crystal  case  method  remark  Ru 3d5/2 binding energy (referenced to the Fermi level, calibrated to one measured line) [eV]  ruthenium 3d5/2 core-electron binding energy shift (ΔCEBE) from the same level in the substrate [eV]
clean (0001) surface of ruthenium  surface Ru atom (bonded to 9 Ru, and to C of the adsorbate; level with the adsorbate-free surface's top heavy atom; one of 2 alike) beside reacted W(CO)6 (split into C5O5W (on Ru) and CO (on Ru)), coverage 0.99 per nm²  RPBE ΔSCF on r2SCAN+rVV10 geometries  its lab check passed, but had no case like this; other products may be lower  279.60  -0.39